DFT results

## vacuum-separated Hf$_{0.5}$Zr$_{0.5}$O$_2$ (110) slab containing 6 cation planes and constructed from the tetragonal structure (space group P42/nmc), orientation referred to a 3.6 Å × 3.6 Å × 5.2 Å cell, cation planes alternately Hf and Zr, peroxide formed by adding 1 O per 26 Å² to each face
r²SCAN+rVV10 results
remark: not checked against measurements; it may have no barrier to the lower form; only metastable
mean d(M–O_2c) on the higher-E$_{vac}$ face: 2.03 angstrom
average Bader charge of O bonded to 2 cations at the surface with the higher vacuum level: -1.24 e
mean d(M–O_4c) on the higher-E$_{vac}$ face: 2.24 angstrom
average Bader charge of O bonded to 4 cations at the surface with the higher vacuum level: -1.34 e
mean bond length of peroxide O bound to 2 cations (at the face with the higher vacuum level): 2.22 Å
mean Bader charge of peroxide O bound to 2 cations (at the face with the higher vacuum level): -0.69 e

## free-standing (100) slab of polar orthorhombic (Pca21) ZrO$_2$ with 5 cation layers, uncapped clean surfaces, c-axis polar
r²SCAN+rVV10 results
remark: not checked against measurements; it may have no barrier to the lower form; only metastable
⟨d$_M$–O⟩ for surface μ_2-O: 2.02 angstrom
average Bader charge of 2-fold coordinated surface O: -1.27 e
⟨d$_M$–O⟩ for surface μ_3-O: 2.11 angstrom
average Bader charge of 3-fold coordinated surface O: -1.32 e
⟨d$_M$–O⟩ for surface μ_4-O: 2.24 angstrom
average Bader charge of 4-fold coordinated surface O: -1.35 e